DFT results

Formula	Symmetry	System	Method	Result
La3GaSe6	Cmc21	-	DD-RSH-CAM with spin-orbit coupling	computed energy by which the lowest direct gap exceeds the band gap with the DD-RSH-CAM functional 0.00 eV
Mo5C2	C2/c	(100) surface plane	DFT (PBEsol)	vacuum work function 4.1 eV